Simulation summary

Calculations on the (100) surface of RbMnZrF7 (Cmcm) with r2SCAN+U+rVV10 yield a surface energy γ of 0.6 J/m².
With r²SCAN, we obtain for the (110) PaRu3B surface (Pm-3m, no. 221) a surface energy γ of 2.6 J/m².
With r²SCAN, we obtain for the (11-23) Si3C2N6 surface (R-3c, no. 167) a surface energy γ of 0.2 J/m².
Calculations on the (100) ordered K0.875Na0.125NbO2F2 surface (Pm, no. 6) with r²SCAN yield a surface energy γ of 0.3 J/m².